Calculated properties

| Formula | Space group | System | Functional | Result |
|---|---|---|---|---|
| Ti4VO8 | C2/m | neutral Ti vacancy (site 3 of 3), 26-atom cell | GGA-PBEsol | electronic DOS in a window of about ±0.4 eV centered on the Fermi energy 0.325 states/eV per atom; total spin moment per cell 0.000 μ_B; maximum atom-resolved spin moment 0.000 μ_B; spin polarization near the Fermi level 9.83 % |
| Cs2NiBr5 | I4mm | (100) surface, 15.0 Å film | HISS | calculated energy gap 1.16 eV |